The Ti(Hf)–N(i) pair in monoclinic HfO2 (charge +2, spin 1/2, about C1 symmetry, nucleus: O with 1 N at 1.35 Å, 1 Ti at 2.18 Å and 2 Hf at 2.30 to 2.43 Å, 1.35 Å from the atom with the most spin) was studied in HSE06, where its principal ¹⁷O hyperfine value (smallest in size) equals 7.91 MHz, its principal ¹⁷O hyperfine value (middle in size) equals 10.4 MHz, its principal ¹⁷O hyperfine value (largest in size) equals -68.0 MHz and its core-polarization part of the isotropic ¹⁷O hyperfine coupling equals 19.0 MHz.